First-principles data

the reaction CH2NH2* → CHNH2* + H* on Al/Cu-terminated η2-CuAl(001) (axes b < c < a)
functional: rev-vdW-DF2
remark: not checked against measurements
reaction energy (each species adsorbed separately): 0.85 eV

C (Fd-3m), S_C at a Lomer edge dislocation, Burgers vector 1/2⟨110⟩, line along ⟨110⟩, glide plane (001), core structure: 5/7 ring, one defect per 10.1 Å of line
functional: HSE06 on r²SCAN geometries
remark: not checked against measurements; the crystal between the cell's cores is strongly sheared
most stable charge state (at the core, Fermi level at mid-gap): 0.00 e
most stable charge state (in the bulk, Fermi level at mid-gap): 1 e
transition level above the bulk valence band (+2/+1, at the core): 0.51 eV
transition level above the bulk valence band (+1/0, at the core): 1.97 eV
transition level above the bulk valence band (0/-1, at the core): 3.85 eV
transition level above the bulk valence band (+2/+1, in the bulk): 2.45 eV

TaI5* → TaI4* + I* on the Si-terminated TaSi2(10-12) surface with 6.5 CH3/nm² preadsorbed, 1.53 nm² cell
functional: rev-vdW-DF2
remark: the surface itself rearranges
Ta-I distance in the transition state (breaking bond): 3.81 Å
magnitude of the transition state's imaginary frequency (rigid slab): 10 cm-1
net Bader charge on the adsorbate in the transition state: -0.54 e
zero-point correction to the forward barrier: 0.00 eV

clean Ge(001)-(2×1) surface, band of the Ge-H stretch of GeH bonded to B and two Ge (one mode per cell) at the reacting site after the step BH3(g) → BH2* + H* (at the two atoms of one dimer (bare Ge and bare Ge)), 2.6 nm² cell
functional: r²SCAN+rVV10
remark: other bonds also changed, which the equation doesn't show; the product may have lower forms
harmonic wavenumber: 1993 cm-1
anharmonic wavenumber (Morse estimate): 1907 cm-1
harmonic wavenumber with D in place of H: 1419 cm-1

interfacial diffusion of B at the Cu(111)/TaN(0001) coincidence interface with Ta-terminated WC-type TaN, matched at 4:3 surface cells, rotated by 30°, TaN strained by -0.6% and -0.6%
functional: DFT-r2SCAN
remark: this method missed its lab check; an idealized interface
energy of the substitutional B above the most stable state of B there: 0.21 eV
energy of the interstitial B above the most stable state of B there: 0.00 eV

ScAl intermetallic (Pm-3m), indium substituting for scandium
functional: DFT-r2SCAN
remark: not checked against measurements
solution energy (against bulk In and bulk Sc): 1.34 eV

CH3NC adsorbate on delta-Ni2Si(100) indexed with b < a < c, Ni termination, precovered with Si at 15.3 nm⁻², 1.05 nm² cell
functional: optB88-vdW//rev-vdW-DF2
remark: the same calculation in rev-vdW-DF2 missed its lab check on clean surfaces
formation energy (against CH4(g), NH3(g) and H2(g)): 2.64 eV
change in adsorption energy from the clean surface (positive if weaker): 0.24 eV

amorphous In-Ga-Zn-O (In:Ga:Zn = 4:1:1), In atom (bonded to 6 O at 2.17 to 2.26 Å), defect-free, quenched sample 5
functional: HSE06 on r²SCAN geometries
remark: such values missed their lab check, which had only other elements; a learned potential made the glass
quadrupole coupling C_Q of ¹¹⁵In: 84 MHz

Te-doped GaSb (F-43m, 2.7×10²⁰ cm⁻³, 1.56% of Sb sites substituted), periodic array of neutral dopants, at the undoped r2SCAN+rVV10 lattice, no spin-orbit coupling
functional: LAK on r²SCAN geometries
remark: not checked against measurements
shift on doping of the lowest level into which the conduction band edge splits: -0.077 eV
spectral weight of the lowest level into which the conduction band edge splits: 76 %
shift on doping of the second-lowest level into which the conduction band edge splits: 0.054 eV
spectral weight of the second-lowest level into which the conduction band edge splits: 21 %

aqueous [Mn(C3H4N2)2(H2O)5]²⁺ ion, pentagonal bipyramidal, sextet, ligand bound by 2 ring N, protonated at ring N ×2; ligand, in any protonation state: pyrazole
functional: B3LYP-D4/C-PCM with no outer waters
bond length from Mn to the ligand's ring N: 2.177 Å
shortest bond length from Mn to water: 2.308 Å
longest bond length from Mn to water: 2.394 Å

amorphous In-Ga-Zn oxide (In:Ga:Zn = 1:2:1), O atom (bonded to 2 Ga and 1 Zn; 3.36 Å from the defect) at interstitial H (charge +1; as a hydroxyl; nearest metals Ga at 2.3 Å, Ga at 2.6 Å, In at 2.7 Å, Ga at 2.8 Å and In at 3.0 Å)
functional: DFT-r2SCAN
remark: not checked against measurements; a learned potential made the glass; without the cell's charged background, about 0.2 eV higher per unit of positive charge; with the core hole its sign may differ
initial-state O 1s binding-energy shift (relative to its element's mean in the defect-free film): -0.03 eV
initial-state O 1s binding-energy shift (relative to the same atom without the defect): 0.10 eV

one Sb adatom at the A step of Os(0001), the step with a square microfacet
functional: transition-state theory on PBEsol with r²SCAN+rVV10's prefactor
remark: the same calculation in r2SCAN+rVV10 missed its lab check on barriers
rate per path of descending the step by a hop (25 °C): 5.3e+08 s⁻¹
rate per path of descending the step by a hop (100 °C): 2.7e+09 s⁻¹
rate per path of descending the step by a hop (250 °C): 1.7e+10 s⁻¹
rate per path of descending the step by a hop (400 °C): 4.8e+10 s⁻¹

aqueous equilibrium [Ag(SO4)(H2O)3]⁻ ⇌ [Ag(SO4)(OH)]²⁻ + 2 H2O + H⁺, ligand, in any protonation state: sulfate
functional: ωB97M-V/SMD//B3LYP-D4 with 12 explicit outer waters plus a DLPNO-CCSD(T) correction found without them
remark: the same calculation in ωB97M-V/SMD missed its lab check; the method's mean absolute error on like measurements is 1.9 log units
pKa at 25 °C: 7.6

NbAs (I41md), free-standing 2.95 nm thick (001) film, 20 atomic layers, unlike faces with the top one Nb-terminated, with 8.3 O atoms/nm² adsorbed in an ordered layer on the top face
functional: RPBE on rescaled r²SCAN geometries
remark: not checked against measurements
adsorption energy per O atom (against ½ O2, negative if bound, without zero-point energy): -3.70 eV

(001)Si/HfO2 structure, Si dangling bond (backed by two Si and one O) with P in place of the Si (charge 0; 0.4 Å into the Si from the interface; nearest its centre are P at 0.0 Å, O at 1.7 Å and Si at 2.3 Å) in a stack
functional: PBEsol on HSE06 geometries
remark: atoms' shifts narrowly missed their lab check; one small model of the interface
initial-state O 1s binding-energy shift caused by the defect (one atom 1.7 Å from the defect's centre): 0.35 eV
initial-state Si 2p binding-energy shift caused by the defect (mean over 2 atoms 2.3 Å from the defect's centre): 0.29 eV
initial-state Si 2p binding-energy shift caused by the defect (one atom 3.2 Å from the defect's centre): 0.07 eV
initial-state O 1s binding-energy shift caused by the defect (one atom 3.4 Å from the defect's centre): -0.01 eV
initial-state O 1s binding-energy shift caused by the defect (one atom 3.6 Å from the defect's centre): 0.00 eV
initial-state Si 2p binding-energy shift caused by the defect (one atom 3.7 Å from the defect's centre): 0.02 eV

dimerized Si(100) slab (2×1 reconstruction, one terminal H per dimer atom), band of the umbrella of CH3 bonded to O (2 modes per cell) at the reacting site after the step Si-H* + SiPh(OMe)3 → Si-SiPh(OMe)2* + MeOH, 1.2 nm² cell
functional: DFT-PBEsol
remark: the product may have lower forms
harmonic wavenumber (intensity-weighted mean): 1393 cm-1